Hf2ZrGeO8 [I-42m] by G0W0@r2SCAN -> G0W0 onset of fast impact ionisation for electrons 9.2 eV, fast impact ionisation onset E_onset for holes (G₀W₀) 17.1 eV, G0W0 quasiparticle lifetime of electrons 15 eV above the conduction band minimum 1.27 fs, theoretical Eg (G0W0, as used in the ionization rates) 6.50 eV
YAl3Te6 [P-31c, no. 163] by G0W0@r2SCAN -> G0W0 onset of fast impact ionisation for electrons 5.9 eV, fast impact ionisation onset E_onset for holes (G₀W₀) 4.7 eV, G0W0 quasiparticle lifetime of electrons 15 eV above the conduction band minimum 0.60 fs, theoretical Eg (G0W0, as used in the ionization rates) 3.07 eV
MgBe3Po2Te2 [Pmm2] by G0W0@r2SCAN -> G0W0 onset of fast impact ionisation for electrons 6.4 eV, fast impact ionisation onset E_onset for holes (G₀W₀) 11.1 eV, G0W0 quasiparticle lifetime of electrons 15 eV above the conduction band minimum 0.54 fs, theoretical Eg (G0W0, as used in the ionization rates) 2.75 eV